Computed values

At the r2SCAN level, an O atom (bonded to 3 In and 1 Zn; 3.28 Å from the defect) at an O vacancy (charge +2; the missing O was bonded to 2 Ga and 3 Zn; nearest metals Zn at 2.1 Å, Ga at 2.2 Å, Zn at 2.4 Å, Zn at 2.4 Å and Ga at 2.8 Å) in amorphous InGaZnO4 of low density (5.53 g/cm³) (remark: not checked against measurements; a learned potential made the glass; includes a lasting rearrangement of the glass; without the cell's charged background, about 0.2 eV higher per unit of positive charge; with the core hole its sign may differ) shows an O 1s binding energy shift in the initial-state approximation, relative to the O mean in the pristine film of 0.14 eV and an initial-state ΔBE(O 1s) vs. the same atom without the defect of 0.06 eV.